First-principles data

Task: estimate the HSE06 (partly with r2SCAN force constants) + T-matrix and Boltzmann transport result for the arsenic interstitial in 4H-carborundum (P63mc) (4H host, orientation-averaged, defect in the +5 charge state, scattering by free electrons and holes omitted) (remark: the same calculation in r2SCAN missed its lab check on dopants that give free carriers; the defect's scattering is probably a little low; rough, as it's largely extrapolated to long waves; from a small supercell, whose images affect the defect strongly).
Answer: lattice thermal conductivity κL (300 K, 1e21 defects/cm³) 66.2 W/(m·K)